Simulation summary

At the r2SCAN+U level, CsFeP2O7 (P2_1/c) shows a computed E_g (direct) of 2.79 eV. At the r2SCAN+rVV10 level, MoAu3P2 (Cmc2_1) shows a density of 12.46 g/cm^3, a ΔE vs. competing phases of 180 meV per atom, a cohesion energy of 4.20 eV per atom and a DOS at E_F of 0.30 per eV per atom. According to r2SCAN+U, LiNi2O(PO4) (I4_1md) has a V/N of 10 Å3/atom. According to r2SCAN, Cs2LiMgInSn3 (C2/m) has an E_f of -0.3 eV per atom. According to r2SCAN+rVV10, antiperovskite Ca3BiN (Pm-3m) has a bulk modulus B_0 of 61 GPa. According to r2SCAN, Mn3SiB (Pm-3m) has a shear elastic modulus of 72 GPa and an E of 164 GPa. At the r2SCAN level, YCo (101) (I4_1/amd) shows an E_vac − E_F of 2.8 eV. At the r2SCAN+rVV10 level, zinc-blende NiC shows a V/N of 10 Å3/atom. At the r2SCAN level, YCuO3 (Pnma) shows a computed VBM–CBM gap of 0.5 eV. At the r2SCAN+rVV10 level, Nb2SeO6 (Imm2) shows a magnetic moment of 0.0 μ_B/atom. According to r2SCAN, KTi(CN2)2 (R-3m) has a shear elastic modulus of 26 GPa and an E of 70 GPa. According to r2SCAN+U, Li2FeF4 (P4/mmm) has a V/N of 17 Å3/atom. According to r2SCAN+rVV10, Ni2MoSe5 (P3m1) has a density of 6.67 g/cm^3, a ΔE vs. competing phases of 45 meV per atom, a cohesion energy of 4.13 eV per atom and a DOS at E_F of 0.36 per eV per atom. According to r2SCAN, ScZn2Ga (P4/mmm) has a V/N of 16 Å3/atom. At the r2SCAN level, PdPtZn2 (I4/mmm) shows a shear elastic modulus of 66 GPa and an E of 177 GPa. At the G₀W₀@r2SCAN level, Ti2WMo2Mn6In (Immm) (start: r²SCAN) shows an excited-electron lifetime at 2 eV from one-shot GW of 4.7 fs, a hot-electron inelastic mean free path at 2 eV calculated with G0W0 of 0.9 nm, a G0W0 hole lifetime at 2 eV of 5.6 fs, a hole λ_inel (2 eV, G₀W₀) of 1.0 nm and a hot-electron inelastic mean free path at 5 eV calculated with G0W0 of 0.6 nm.